Task: estimate the PBEsol result for Ti2WGa2 [P4/mbm, tetragonal].
Answer: density of states within about 0.4 eV of the Fermi level 0.651 states/eV per atom

Task: estimate the HSE06 result for Ru substituting for Co in TaCoAl5 [P4/mmm] (1 in 4).
Answer: density of states within about 0.4 eV of the Fermi level 0.350 states/eV per atom

Q: What does LDA give for Sn2S3Te [P1, triclinic]?
A: The density of states within about 0.4 eV of the Fermi level is 0.185 states/eV per atom.

Q: What does rVV10 give for neutral antisite Pd on the Si sublattice (PdSi) (next to 4 Ni, 4 Pd and 1 Pt) in PtPdNi2Si2 [P4mm, tetragonal] (24-atom cell)?
A: The density of states within about 0.4 eV of the Fermi level is 0.505 states/eV per atom.

Q: What does r2SCAN give for Pb at the Bi position (PbBi) in PtBiSe [P213, cubic] (1 in 8)?
A: The density of states within about 0.4 eV of the Fermi level is 0.409 states/eV per atom.

Q: What does r2SCAN give for W at the Mo position (WMo) in lacunar spinel Mo4GaS8 [F-43m, cubic] (6.25% W) (remark: doubtful: the cells may differ in a second way, such as a distortion that only some of them made, so their differences needn't come from the stated change)?
A: The density of states within about 0.4 eV of the Fermi level is 0.329 states/eV per atom and the spin polarisation near the Fermi level is -18.73 %.

Task: estimate the HSE06 result for Zn at the Ga position (ZnGa) in Pt4GaSi [P4/mmm, tetragonal] (1 in 4).
Answer: density of states within about 0.4 eV of the Fermi level 0.162 states/eV per atom

Q: What does r²SCAN+SOC give for La4Cu8Ge2SbP5 [Fmm2, orthorhombic]?
A: The density of states within about 0.4 eV of the Fermi level is 0.177 states/eV per atom.

Q: What does PBEsol give for a neutral Mg vacancy (VMg) in Mg2YCu9 [C2/m, monoclinic] (36-atom cell)?
A: The density of states within about 0.4 eV of the Fermi level is 0.424 states/eV per atom.

Task: estimate the PBEsol result for a neutral Sr vacancy (site 2 of 2) in Sr2Bi3 [Pnna] (40-atom cell) (remark: doubtful).
Answer: density of states within about 0.4 eV of the Fermi level 0.395 states/eV per atom

Q: What does HSE12 give for La2Pt3PdSn2 [P3m1]?
A: The density of states within about 0.4 eV of the Fermi level is 0.450 states/eV per atom.

Q: What does r2SCAN give for Ni at the Co position (NiCo) in a sheet of CoO2 (1 in 12)?
A: The density of states within about 0.4 eV of the Fermi level is 0.586 states/eV per atom, the spin polarisation near the Fermi level is -92.86 %, the net spin moment of the cell is 11 μB and the largest spin moment on one atom is 0.740 μB.

Q: What does r2SCAN give for Ta12V [R-3m]?
A: The density of states within about 0.4 eV of the Fermi level is 0.840 states/eV per atom.

Q: What does PBEsol give for B2 TiCo [Pm-3m, cubic]?
A: The density of states within about 0.4 eV of the Fermi level is 1.130 states/eV per atom, the spin polarisation near the Fermi level is 13.30 % and the largest spin moment on one atom is 0.785 μB.

Task: estimate the HSE06 result for W at the Hf position (WHf) (11-fold site) in Hf3NbAl2 [P-3m1, trigonal] (1 in 18).
Answer: density of states within about 0.4 eV of the Fermi level 0.548 states/eV per atom

Q: What does r2SCAN give for W substituting for Nb in TiNbSi4 [C2/m] (16.7% W)?
A: The density of states within about 0.4 eV of the Fermi level is 0.392 states/eV per atom.

Q: What does HISS give for a neutral C interstitial defect (C_i) in HfTi2Ge2 [P4/mbm, tetragonal] (30-atom cell)?
A: The density of states within about 0.4 eV of the Fermi level is 0.425 states/eV per atom.

Q: What does HSE06 give for Cs2WClBr5 [I4mm, tetragonal]?
A: The density of states within about 0.4 eV of the Fermi level is 0.308 states/eV per atom.

Q: What does optB88-vdW give for Ba2GaTe4 [P21/m, monoclinic] (remark: doubtful)?
A: The density of states within about 0.4 eV of the Fermi level is 0.054 states/eV per atom.

Task: estimate the PBEsol result for La at the Gd position (LaGd) in GdSn3 [P4/mmm, tetragonal] (1 in 8).
Answer: density of states within about 0.4 eV of the Fermi level 0.807 states/eV per atom, spin polarisation near the Fermi level -5.45 %, net spin moment of the cell 6.786 μB and largest spin moment on one atom 6.968 μB

Task: estimate the SG4 result for Au substituting for Pd (8-fold site) in BaPd3Ga4 [P4/mmm] (8.33% Au).
Answer: density of states within about 0.4 eV of the Fermi level 0.458 states/eV per atom

Q: What does LDA give for Cd at the Mg position (CdMg) in MgY3O [R-3m, rhombohedral] (1 in 7)?
A: The density of states within about 0.4 eV of the Fermi level is 0.718 states/eV per atom.

Task: estimate the HSE12s result for a neutral Se vacancy (VSe) in BaAg2InSe4 [I-42m, tetragonal] (32-atom cell).
Answer: density of states within about 0.4 eV of the Fermi level 0.185 states/eV per atom

Task: estimate the PBEsol result for Co substituting for Al in Ni2AlO4 [I41/amd] (1 in 4).
Answer: density of states within about 0.4 eV of the Fermi level 0.591 states/eV per atom, spin polarisation near the Fermi level 62.17 %, net spin moment of the cell 14 μB and largest spin moment on one atom 1.881 μB